dissociative electron capture by gaseous RuOBr4 to give RuOBr3⁻ and atomic bromine
functional: CCSD(T)//ωB97X-D3(BJ)
remark: not checked against measurements; some of this molecule's thresholds have a large triples correction
thermochemical threshold energy at 0 K: -2.66 eV

silanol-terminated SiO2 (α-cristobalite, (101) face) with 4.9 single ≡Si–OH sites per nm², O atom (in C9H17N2O3Zr; bonded to C and O; accepting an H bond from O) of the adsorbed product of the step O-Zr(C5H5)(NMe2)2* + O3 → O-Zr(C5H5)(NMe2)(NMeCH2-OOOH)* (earlier: ZrCp(NMe2)3 binds at O-H and loses NMe2 as HNMe2), coverage 0.61 per nm²
functional: HSE06 ΔSCF on r2SCAN+rVV10 geometries
remark: its lab check passed, but had no case like this; the product may have lower forms; less sure, as electrons probably drifted into a level that the hole pulls down
core-level O 1s binding energy (from the vacuum level of the adsorbate-free surface, calibrated to one measured line): 539.11 eV
core-level O 1s binding-energy shift (relative to the substrate's own line): 1.16 eV

gas-phase reaction e + GaCl(NH2) → NH2⁺ + GaCl + 2e
functional: B2GP-PLYP-D3(BJ)//ωB97X-D3(BJ)
remark: not checked against measurements
thermochemical threshold energy at 0 K: 12.45 eV

BCl3 adsorbed on Si(100)-(2×1), with one H on each dimer atom, coverage 0.85 per nm², intact
functional: RPBE-D3//r2SCAN+rVV10
remark: not checked against measurements
adsorption energy (negative if bound): -0.25 eV

substitutional H on an O site in amorphous indium zinc oxide (In/Zn = 1/1), charge -1, with H bonded to Zn at 1.71 Å, Zn at 1.74 Å, In at 2.35 Å, and 2.82 Å from the nearest O
functional: r2SCAN meta-GGA
remark: a learned potential made the glass; this method's wavenumbers just missed their lab check
highest harmonic wavenumber of H: 1400 cm-1
Bader charge of H: -0.49 e

Al(C2H5)2Cp adsorbed on Al-terminated RuAl(100)
functional: rev-vdW-DF2
zero-point energy change on adsorption: -0.07 eV
net Bader charge on the adsorbate: -1.67 e
work function change on adsorption (one adsorbate per 1.61 nm²): 0.07 eV
highest harmonic wavenumber of the adsorbate: 3082 cm-1

Ge (Fd-3m) with Bi on 0.463% of the Ge sites (2.0×10²⁰ cm⁻³), periodic array of neutral dopants, at the undoped r2SCAN lattice, no spin-orbit coupling, conduction band edge taken at L
functional: r2SCAN meta-GGA
remark: the same calculation in HSE06 missed its lab check
rise of the absorption edge (undoped host with as many electrons in rigid bands): 0.300 eV
optical effective mass (undoped host with as many electrons in rigid bands): 0.135 m_e
unscreened plasma energy (undoped host with as many electrons in rigid bands): 1.44 eV

β-trisilicon tetranitride, interstitial C atom, charge +3, spin 1/2, about Cs symmetry, nucleus: C with 3 N at 1.41 to 1.43 Å and 2 Si at 2.18 Å, part of the defect and with the most spin
functional: HSE06 hybrid DFT
principal ¹³C hyperfine value (smallest in size): 171 MHz
principal ¹³C hyperfine value (middle in size): 172 MHz
principal ¹³C hyperfine value (largest in size): 357 MHz
core-polarization part of the isotropic ¹³C hyperfine coupling: -68.6 MHz

Σ3 [1-10] asymmetric tilt grain boundary joining the (55-1) and (117) planes in rocksalt TiN
functional: r2SCAN meta-GGA
remark: not checked against measurements; a lower structure may exist
work of separation to the crystal's plain, relaxed faces: 3.06 J/m²

interstitial-type F defect in an electrode/dielectric/electrode stack of Pt(111) and amorphous HfO2, 1.9 Å from the electrode's outer plane at interface 1, 9.9×10¹³ per cm²
functional: DFT (PBEsol)
remark: one site in one model; only metastable here; not checked against measurements
formation energy at the electrode's Fermi level (against F2 molecules): -2.34 eV

first transition state for Al–Sb bond cleavage in Al(OH)2(H2O)-SbH2 (AlSb cluster model) by HF in water, 3 further explicit waters, etchant at 1 mol/L, a path on which the metal first binds the new group; at this point: Al-F forms and H transfer
functional: B3LYP-D4/C-PCM
Al-Sb distance (bond to the leaving group): 2.688 Å
magnitude of the imaginary frequency: 59 cm-1
Al-F distance (forming bond): 2.450 Å
angle between the forming bond and the bond to the leaving group: 85 degrees

cyclo[CH2CH2CH2CH2CH2CH2CH2CH2]* on Rh(211)
functional: rev-vdW-DF2
remark: this method missed its lab check on binding energies
harmonic free energy of adsorption at 10 Pa (200 °C): 0.22 eV
harmonic free energy of adsorption at 10 Pa (300 °C): 0.47 eV
harmonic free energy of adsorption at 10 Pa (400 °C): 0.73 eV

isolated neutral P–Ru atom pair, lowest electronic state found, head-on collision, by centre-of-mass energy
functional: scalar-relativistic MP2
remark: not checked against measurements
distance of closest approach (at 1 eV): 1.571 Å
distance of closest approach (at 3 eV): 1.519 Å
distance of closest approach (at 10 eV): 1.400 Å
distance of closest approach (at 30 eV): 1.228 Å
distance of closest approach (at 100 eV): 0.999 Å
distance of closest approach (at 300 eV): 0.775 Å

zinc-blende InAs (F-43m), interstitial Ta
functional: HSE06 hybrid DFT
remark: this charge state isn't settled
distance from the Ta atom to its nearest neighbour, As (charge +4): 2.51 Å

reaction N2H4* + Cl* → NH2NH* + HCl* on Mo(110) precovered with 5.3 Cl per nm², 1.12 nm² cell
functional: RPBE//rev-vdW-DF2
remark: the layer rearranges into a higher form than its reference, and a lower one may exist
activation barrier from the separately adsorbed reactants: 0.98 eV

reaction Ru(PhEt)(chd)* → Ru(cyclo[CH2CHCHCHCHCH])(PhEt)* + H* on Ru(10-15), PhEt: ethylbenzene, chd: 1,3-cyclohexadiene
functional: harmonic transition-state theory on RPBE//rev-vdW-DF2
log10 of the backward rate constant in s⁻¹ (300 °C, per site at unit coverages): 9.1
log10 of the reaction probability per collision from the gas (300 °C): 0.0

a-HfO2 with an OH site density of 6.7 sites/nm², reaction OH* + Hhfac → hfac* + H2O (Hhfac = hexafluoroacetylacetone (enol)), 1.19 nm² cell, gas at 10 Pa
functional: transition-state theory on rev-vdW-DF2//r2SCAN+rVV10
remark: this method missed its lab check on sticking probabilities; one patch of a glass that a learned potential made; other bonds change too; with estimated vibrations
log10 of the net rate per site in s⁻¹, ignoring competing reactions (150 °C): 4.2
log10 of the net rate per site in s⁻¹, ignoring competing reactions (250 °C): 2.2
log10 of the net rate per site in s⁻¹, ignoring competing reactions (350 °C): 1.3
log10 of the net rate per site in s⁻¹, ignoring competing reactions (450 °C): 1.2

isolated neutral Ba–Hf atom pair, lowest electronic state found
functional: scalar-relativistic r2SCAN
energy of the next electron configuration found above the lowest (2 Å apart): 0.11 eV
energy of the next electron configuration found above the lowest (2.2 Å apart): 0.20 eV
energy of the next electron configuration found above the lowest (2.4 Å apart): 0.19 eV
energy of the next electron configuration found above the lowest (2.6 Å apart): 0.26 eV

amorphous In-Ga-O with In:Ga = 1:5, O atom (bonded to 1 In and 2 Ga; 3.17 Å from the defect) at interstitial H (charge +1; as a hydroxyl; nearest metals Ga at 2.5 Å, Ga at 2.5 Å, Ga at 2.7 Å, Ga at 2.8 Å and Ga at 3.1 Å)
functional: r2SCAN meta-GGA
remark: such values missed their lab check; a learned potential made the glass
quadrupole coupling C_Q of ¹⁷O: 5.55 MHz
field-gradient asymmetry η: 0.69

the aqueous cleavage of the Si-N bond of Si(OH)3-NHCH3 (a cluster model of SiCN) by water, 3 further explicit waters, in pure water, associative path
functional: ωB97M-V/SMD//B3LYP-D4
remark: this method missed its lab check
Gibbs energy of the reactant complex relative to the separated reactants (25 °C): 10.5 kJ/mol
Gibbs energy of the first intermediate relative to the separated reactants (adduct, 25 °C): 51.7 kJ/mol
Gibbs energy of the second intermediate relative to the separated reactants (adduct, 25 °C): -13.1 kJ/mol
Gibbs energy of the third transition state relative to the separated reactants (Si-N breaks, 25 °C): -2.1 kJ/mol
Gibbs energy of the product complex relative to the separated reactants (25 °C): -35.6 kJ/mol

hafnium(III) nitride (HfN) (No. 225), vacancy-mediated migration of Ru, on Hf's site, paired with a vacancy of Hf
functional: r2SCAN meta-GGA
remark: this method missed its lab check; a lower path may be missing
activation energy of diffusion at a fixed vacancy concentration: 2.76 eV

amorphous phase of In-Ga-Zn-O with 5:1:6 cation stoichiometry, Zn atom (bonded to 4 O; 3.82 Å from the defect) at an O vacancy (charge +2; the missing O was bonded to 2 In and 2 Zn; nearest metals Zn at 2.3 Å, In at 2.4 Å, Zn at 2.5 Å, In at 2.6 Å and Zn at 3.0 Å)
functional: r2SCAN meta-GGA
remark: not checked against measurements; a learned potential made the glass; without the cell's charged background, about 0.2 eV higher per unit of positive charge; with the core hole its sign may differ
initial-state Zn 1s binding-energy shift (relative to its element's mean in the defect-free film): -0.17 eV
initial-state Zn 1s binding-energy shift (relative to the same atom without the defect): 0.00 eV

gas-phase ion-pair formation e⁻ + TiCl3(NHMe) → TiCl2(NHMe)⁺ + Cl⁻ + e⁻
functional: B2GP-PLYP-D3(BJ)//ωB97X-D3(BJ)
remark: not checked against measurements
thermochemical threshold energy at 0 K: 8.32 eV

hydroxylated α-Al2O3 (0001) facet with bridge-bonded OH at a surface concentration of 15.3/nm², F atom (in a molecule with no bond to the surface; bonded to C; one of 6 alike) of intact adsorbed hexafluoroacetylacetone (enol), coverage 0.73 per nm²
functional: r2SCAN on r2SCAN+rVV10 geometries
remark: at best metastable, as a reacted form is lower
Bader charge of F (ground state): -0.65 e
range of the initial-state F 1s shifts over the like atoms (highest less lowest): 0.30 eV